{"compound": "polar o-HfO2 co-doped on the cation sublattice with Mg (3.12%) and W (3.12%)", "system": "stress-free, one quasi-random Hf30MgWO64 cell", "method": "HSE06", "remark": "not checked against measurements", "Hill bulk modulus [GPa]": 201, "Hill shear modulus [GPa]": 112}
{"compound": "polar orthorhombic (Pca21) HfO2 with La on 3.12% of the cation sites and V on 3.12% of the cation sites", "system": "stress-free, one quasi-random Hf30LaVO64 cell", "method": "PBEsol", "remark": "not checked against measurements", "Hill bulk modulus [GPa]": 186, "Hill shear modulus [GPa]": 99}
{"compound": "polar orthorhombic (Pca21) ZrO2 with S on 1.56% of the anion sites", "system": "stress-free, Zr32O63S cell", "method": "LDA", "remark": "not checked against measurements", "Hill bulk modulus [GPa]": 218, "Hill shear modulus [GPa]": 106}